r2SCAN molecular dynamics run on GaN(10-10) slab whose top Ga atoms each carry one NH2 and whose top N atoms each carry one H, recoil ejection of Ga(NH2) from the surface, 12.65 eV center-of-mass recoil of Ga(NH2) along the outward normal, with its Ga atom 2.47 Å below the highest atom and 3 Ga-N bonds to the substrate, cell area 0.99 nm², T = 0 K, one trajectory (remark: may be off, as the trajectory didn't conserve energy well) finished: atomic-sphere magnetic moment of the Ga(NH2) group at t = 144.14 fs = 0.07 μ_B, atomic-sphere magnetic moment of the Ga(NH2) group at t = 202.39 fs = 0.00 μ_B, atomic-sphere magnetic moment of the Ga(NH2) group at t = 263.3 fs = 0.00 μ_B